DFT results

## aminated monoclinic HfO2(001), with 3.8 bridging NH2 and 3.8 bridging OH per nm², surface Hf atom (bonded to 5 O and N, and to N of the adsorbate; 1.1 Å below the adsorbate-free surface's top heavy atom) beside intact adsorbed Hf(NMe2)4, coverage 0.95 per nm²
r²SCAN ΔSCF on r²SCAN+rVV10 geometries results
remark: its lab check passed, but had no case like this; the surface is metastable, as it has a lower form; its calibration, in a metal, may not carry over; at best metastable, as a reacted form is lower; less sure, as electrons probably drifted into a level that the hole pulls down; less sure for a transition metal in a compound
core-level Hf 4f7/2 binding energy (from the vacuum level of the adsorbate-free surface, calibrated to one measured line): 20.71 eV